Pt_Si in Si (overall spin moment 0 μB when the defect charge is 0, 1 μB when it is -1) was studied in hybrid DFT (HSE06) (remark: the spin is unsure; the carrier changes its orbital on the way; such barriers missed their lab check, and real ones can be far lower), where its Marcus activation energy for electron capture by the defect in charge state 0 equals 0.02 eV.

Within DD-r2SCAN, Rh on Hf's site in monoclinic HfO2 (P21/c) (net spin 1 μB at charge 0 and 0 μB at charge -1) (remark: the host also self-traps holes; such barriers missed their lab check, and real ones can be far lower) is found to have a Marcus barrier for hole capture in charge state -1 of 0.55 eV.